Computed values

PET-OMat-S (machine-learned potential) gives NaRhTe2 (R3m) a wavenumber of the lowest-lying optical phonon at the Brillouin zone centre (negative if imaginary) of 85.86 1/cm.
BEEF-vdW gives GaLi2Mg (Fm-3m) a wavenumber of the lowest-lying optical phonon at the Brillouin zone centre (negative if imaginary) of 157.3 1/cm.
rigid-ion Morse (force field) predicts that Al2Ca3O6 (I4/mmm) has a wavenumber of the lowest-lying optical phonon at the Brillouin zone centre (negative if imaginary) of 112.2 1/cm.
DFT-HSE06 predicts that CrLi2O2 (P-3m1) (remark: not the ground state) has a wavenumber of the lowest-lying optical phonon at the Brillouin zone centre (negative if imaginary) of -129.9 1/cm.
HSE06+D3 predicts that Pb2CdI6 (P-31m) has a wavenumber of the lowest-lying optical phonon at the Brillouin zone centre (negative if imaginary) of 16.92 1/cm.
DFT-PBEsol predicts that CuGaMgRh (Pmmm) has a wavenumber of the lowest-lying optical phonon at the Brillouin zone centre (negative if imaginary) of 122.5 1/cm.
DFT-PBEsol gives ZrNiCuSi2 (I-4m2) (+1.2% uniaxial strain along [100]) a wavenumber of the lowest-lying optical phonon at the Brillouin zone centre (negative if imaginary) of 160.1 1/cm.
DFT-PBEsol predicts that Ba3SnS4 (Pmm2) has a wavenumber of the lowest-lying optical phonon at the Brillouin zone centre (negative if imaginary) of 36.90 1/cm.